{"compound": "Al3As2Sb", "space_group": "P63mc", "system": "(10-10) face, 7.1 Å film", "method": "HSE12s", "calculated minimum direct band gap [eV]": 1.644}
{"compound": "Sc2CuGa2", "space_group": "C2/m", "method": "GGA-PBEsol", "V/N [A^3/atom]": 17.4}
{"compound": "DyTlSe2", "space_group": "R-3m", "method": "PBEsol+SOC", "net spin moment [μB per atom]": 1.20}
{"compound": "RuRh2Al3", "space_group": "P4/mmm", "system": "neutral vacant Al site (14-fold site), 24-atom cell", "method": "GGA-PBEsol", "density of electronic states g(E) within roughly 0.4 eV on either side of the Fermi level [states/eV per atom]": 0.518}
{"compound": "CsRhSe2", "space_group": "R3m", "system": "(11-20) face, 7.8 Å film", "method": "r²SCAN", "VBM depth below vacuum [eV]": 3.20}
{"compound": "TaS2H", "space_group": "R3m", "system": "I atom occupying a S lattice site (site 1 of 2), 1 in 14", "method": "rev-vdW-DF2", "substitution energy E_sub [eV]": 2.02}
{"compound": "IrNi2Ge", "space_group": "P4/mmm", "system": "neutral Ge vacancy, 32-atom cell", "method": "r²SCAN", "avg. 1NN radial relaxation around the defect (+ outward, − inward) [Å]": -0.035, "maximum host-atom displacement [Å]": 0.043}
{"compound": "CoAlSi", "space_group": "P21/m", "system": "Cu atom occupying a Co lattice site, 1 in 12", "method": "PET-OMat-S (machine-learned potential)", "substitution energy E_sub [eV]": 1.32}
{"compound": "YMn2Ga4", "space_group": "I4/mmm", "system": "(101) face, 12.1 Å film", "method": "r2SCAN+rVV10", "net spin moment [μB per atom]": 1.01}
{"compound": "cadmium sulphide", "space_group": "R3m", "measured": "CdS (phase not stated): band gap 2.4 eV (direct, bulk)", "method": "r2SCAN+D3(BJ)-ATM", "calculated largest spacing between adjacent energy levels near the Fermi level [eV]": 1.628, "calculated energy separation between the highest filled and lowest empty states [eV]": 1.628}
{"compound": "FeCo3Pd2", "space_group": "P3m1", "system": "(11-20) face, 7.8 Å film", "method": "LDA", "remark": "doubtful: it includes the strain energy of another functional's geometry", "surface formation energy [J m-2]": 2.57}
{"compound": "Ca3Ir2Ga", "space_group": "R-3c", "system": "Ge atom occupying a Ga lattice site, 1 in 4", "method": "r2SCAN+SOC", "remark": "doubtful: it includes the strain energy of another functional's geometry", "substitution energy E_sub [eV]": -0.40}